| Formula | System | Functional | Remark | Stable charge state at the VBM of amorphous HfO2 [e] | Most stable charge state when E_F lies at the CBM of a-HfO2 [e] |
|---|---|---|---|---|---|
| an O vacancy with 2 N in place of 2 O beside it near the interface of amorphous HfO2 on amorphous SiO2 | 1.2 Å into the amorphous HfO2 from interface 1 | DFT-HSE06 | one site in one model; shallow levels aren't counted; involves a charge at which two N have bonded as N2 or its anion; the defect moves or rebonds away from this site; a nearby site is lower; a lower state of another sort isn't counted | 6 | -2 |
| interstitial O near the a-HfO2/a-Al2O3 interface | inside the amorphous HfO2 film, 1.8 Å off interface 1, +2 state bonded to 2 aluminum and 1 oxygen, -2 state bonded to 4 aluminum | HISS | one site in one model; shallow levels aren't counted; the defect moves or rebonds away from this site; its depth differs with its charge | 2 | -2 |